formula  system  functional  remark  ΔE_a,app (covered − clean), with gas-phase reference states [eV]
the reaction NH3* → NH2* + H* on Ru(10-15) precovered with 8.9 O per nm²  1.35 nm² cell  RPBE//rev-vdW-DF2  the barrier may be too high, as the path starts above the reactants' lowest state; the layer rearranges into a higher form than its reference, and a lower one may exist; the search may have missed a lower arrangement of the layer  0.47
the reaction Ir(EtCp)(cod)* → Ir(cyclo[C(CHCH3)CHCHCHCH])(cod)* + H* on Ir(111) precovered with 0.6 (EtCp) per nm²  1.61 nm² cell, cod: 1,5-cyclooctadiene  RPBE//rev-vdW-DF2  it binds differently on the clean surface  0.31
reaction Mo((CH3)3CN)2(N(CH3)2)2* + O* → Mo(CH3C(CH2)(CH3)N)((CH3)3CN)(N(CH3)2)2* + OH* on Mo(110) precovered with 9.1 O per nm²  1.75 nm² cell  rev-vdW-DF2  this method missed its lab check on clean surfaces' barriers; the clean surface's cell may differ in width  2.35
O2* dissociation to 2 O* on CH2CHCH2/Rh(111) at a coverage of 3.0 CH2CHCH2/nm²  1.01 nm² cell  optB88-vdW//rev-vdW-DF2  the same calculation in rev-vdW-DF2 missed its lab check on clean surfaces' barriers; the clean surface's value is doubtful  -0.21
the reaction Ni(iPr-dad)2* → Ni(CH3CH(CH3)NCHCHNC(CH3)CH3)(iPr-dad)* + H* on Al/Ni-terminated NiAl(110) precovered with 12.2 Al per nm²  1.64 nm² cell, iPr-dad: 1,4-diisopropyl-1,4-diazabutadiene  rev-vdW-DF2  this method missed its lab check on clean surfaces' barriers; it binds differently on the clean surface  0.04
the reaction SiH2Cl2* → SiH2Cl* + Cl* on Ni/Si-terminated NiSi(111) precovered with 1.9 acac per nm²  1.54 nm² cell, acac: acetylacetonate  rev-vdW-DF2  this method missed its lab check on clean surfaces' barriers; it binds differently on the clean surface; the clean surface's cell may differ in width; the clean surface's value is doubtful  -0.31
fragmentation of adsorbed Si2H6 into adsorbed SiH3SiH2 and one hydrogen adatom on the Si-terminated (112) face of tetragonal MoSi2 with silicon predeposited at an areal density of 16.9 atoms/nm²  1.24 nm² cell  RPBE//rev-vdW-DF2  the layer has a lower arrangement that the search missed; the surface itself rearranges; counts from the reactant's rearranged layer; it binds differently on the clean surface  0.06
reaction HI* → H* + I* on Al-terminated θ-CuAl2(001) precovered with 10.9 F per nm²  1.46 nm² cell  RPBE//rev-vdW-DF2  the layer has a lower arrangement that the search missed; the surface itself rearranges; counts from the reactant's rearranged layer; the top may be too high, as its layer is in a higher form than the reactant's; the search may have missed a lower arrangement of the layer; may include a further rebuilding of the surface; only an estimate, as no saddle converged  0.38